[r2SCAN meta-GGA] ScHfIr4Si2 (space group #38): formation energy = -0.96 eV/atom
[r2SCAN meta-GGA] Y12SnSi4S28 (space group P1): bulk over shear modulus = 2.06, longitudinal sound speed = 5.46 km/s, transverse sound speed = 2.96 km/s, mean sound speed = 3.31 km/s, Debye temperature = 355 K, minimum lattice thermal conductivity = 0.82 W/(m K)